Computed values

orthorhombic Ag2HfRb2Se4 (C222, orthorhombic) | r²SCAN+rVV10 shifted to the HSE06 gap | n(0) 2.27 | high-frequency dielectric constant ε∞ 5.14 | 589 nm refractive index 2.41 | optical anisotropy Δn in the long-wavelength limit 0.021 | birefringence at 589 nm 0.016 | Abbe number (νd) 11
Cs2WF6 (P-3m1) | r²SCAN+U | NN W–F separation 1.98 angstrom | NN Cs–F separation 3.13 angstrom
TbNiGe (Pnma) | r2SCAN | average imaginary part of the interband relative permittivity (800–2500 nm) 19
Y2MnPt3Ga4 (P-4m2) | r2SCAN | Ga 4s PDOS per atom integrated over occupied states 1.2 | mean energy of the filled gallium 4s states measured from the Fermi level -7.04 eV | Ga 4p PDOS per atom integrated over occupied states 2.4 | mean energy of the filled gallium 4p states measured from the Fermi level -3.31 eV
monoclinic Ir5NiV6 (P2/m, monoclinic) | r2SCAN | nickel electric field gradient (Vzz) 1.31 ×10²¹ V/m² | nickel electric field gradient (EFG) asymmetry parameter 0.52 | absolute value of the nuclear quadrupole coupling constant of nickel 5.14 MHz | highest zero-field quadrupole resonance frequency of the Ni nuclei 2.69 MHz
monoclinic C6H10O6 (C2, monoclinic) | r²SCAN+rVV10 | modulus of rigidity 9.1 GPa | tensile modulus 23.4 GPa | Poisson coefficient 0.29 | calculated density 1.56 g/cc | bulk modulus (K) 15.8 GPa | elastic anisotropy index Aᵁ 5.0
monoclinic EuKPSe4 (P21/m, monoclinic) | r²SCAN+rVV10 | stiffness coefficient c11 39.9 GPa | stiffness coefficient c12 12.9 GPa | stiffness coefficient c13 13.9 GPa | stiffness coefficient c22 55.2 GPa | stiffness coefficient c23 9.3 GPa | stiffness coefficient c33 31.1 GPa
monoclinic AgSbSeTe (Cm, monoclinic) | r²SCAN+rVV10 | 450 nm reflectance 48 % | 550 nm reflectance 55 % | 633 nm reflectance 60 % | 650 nm reflectance 61 %
Pb6Sb2O13 (Imm2) | r2SCAN | conduction-band effective mass 0.40 m_e
cubic CrCu3Se4 (P-43m, cubic) | r2SCAN | relative change in magnetic moment per unit volumetric strain, (dM/M)/(dV/V) 0.39 | bulk modulus (K) 37.1 GPa
MgIn2SnBr6 (R3) | r²SCAN+rVV10 shifted to the HSE06 gap | n(0) 2.19 | high-frequency dielectric constant ε∞ 4.82 | 589 nm refractive index 2.32 | optical anisotropy Δn in the long-wavelength limit 0.062 | birefringence at 589 nm 0.070 | Abbe number (νd) 12
monoclinic In2La2Zn3 (C2/m, monoclinic) | r2SCAN | width of the hyperbolic frequency range 0.00 eV | average imaginary part of the interband relative permittivity (800–2500 nm) 34